Calculated properties

formula, space group, functional, calculated density [g/cm^3], average distance from each atom to its closest neighbor [angstrom], lattice constant a [angstrom], c lattice constant [angstrom], mean Cu-site bond distance (CN = 10) [angstrom]
tetragonal LaCuSe, P4/nmm, r2SCAN, 6.153, 2.945, 4.812, 6.561, 3.186